compound; symmetry; system; theory; result
ZrAu2Ga; Fm-3m; (110) surface, 4.6 Å film; HISS; calculated VBM–CBM gap 0.00 eV
Ga3NiY3Si2; P-62m, no. 189; (10-10) facet, d_slab = 11.8 Å; MS-B86bl; work function 2.90 eV
Zn4Ag5Au2; C2/m, no. 12; -; optB88-vdW; DOS within ~0.4 eV of EF 0.229 states/eV per atom
TiV2MoO10; P4; neutral O vacancy (next to 1 Mo), 28-atom cell; PBEsol+DMFT; "largest paramagnetic-state d-shell local moment at long times 1.425 Bohr magnetons; maximum instantaneous local moment of a d shell 1.962 Bohr magnetons"